AuAg (P$\bar{6}$m2); DFT (PBE); volume: 18.0 Å³/atom